Within sX-LDA, a monoclinic InCdCsP2(100) slab (space group C2/m, monoclinic) (film 13.7 angstroms in thickness) is found to have an ionization energy of 3.9 eV.
Within MS0, a monoclinic ZrRb2Cl2I4(001) slab (space group C2/m, monoclinic) (film 12.8 angstroms in thickness) is found to have an ionization energy of 5.9 eV.
Within r²SCAN+rVV10, a monoclinic HgCd3SeTe3(010) slab (space group Cm, monoclinic) (film 11.3 angstroms in thickness) is found to have an ionization energy of 5.5 eV.
Within HISS, the (001) facet of tetragonal CdS (cadmium monosulfide) (space group P42/mnm, tetragonal) (film 10.4 angstroms in thickness) is found to have an ionization energy of 6.8 eV. Experiment gives CdS (P63mc) an ionisation energy of 7.21 eV.
Within optB86b-vdW, a sheet of Hf2S3Se (space group P-3m1) (1 layer) is found to have an ionization energy of 6.2 eV.
Within DFT-r2SCAN, a monoclinic In2ZnAg2S5(010) slab (space group Cm, monoclinic) (film 7.9 angstroms in thickness) is found to have an ionization energy of 5.8 eV.
Within MS1, an isolated sheet of monoclinic Ga3TeSeS (space group Cm, monoclinic) (2 layers thick) (remark: doubtful) is found to have an ionization energy of 5.0 eV.
Within DFT-PBEsol, a neutral Ge vacancy (site 2 of 2) in a sheet of GeAs2 (48-atom cell) is found to have an ionization energy of 5.0 eV.
Within r²SCAN+D3(BJ), an isolated sheet of monoclinic PtTe2 (platinum ditelluride) (space group C2/m, monoclinic) (2 layers thick) is found to have an ionization energy of 4.5 eV.
A neutral Mg antisite on the Si site in a sheet of SnMgSi2O6 (30-atom supercell) was studied in HSEsol (remark: doubtful), where its ionization energy equals 4.6 eV.
a rhombohedral Al2B3P4As(11-20) slab (space group R3m, rhombohedral) (film 6.9 angstroms in thickness) was studied in DFT-HSE06, where its ionization energy equals 5.9 eV.
Within DFT-HSE06, an orthorhombic AlGa2N2P(100) slab (space group Imm2, orthorhombic) (film 5.1 angstroms in thickness) is found to have an ionization energy of 6.0 eV.